a free-standing (-101) film of 8 cation layers cut from monoclinic (P21/c) Hf0.5Zr0.5O2, Hf and Zr in alternate planes, with 3 NH3 taken up on each face per 35 Å² cell
functional: r²SCAN+rVV10
remark: not checked against measurements
average M–NH2 bond length for surface NH2 coordinated to 2 cations: 2.31 Å
average Bader charge of surface NH2 bonded to 2 cations: -0.64 e
mean net charge (Bader) on surface NH3 with no bonded cation neighbours: 0.01 e
mean metal–ligand bond length of surface NH3 species attached to 1 metal centre: 2.39 Å
average Bader charge of surface NH3 bonded to 1 cation: 0.06 e
⟨M–O⟩ bond length of 3-coordinated surface O atoms: 2.10 Å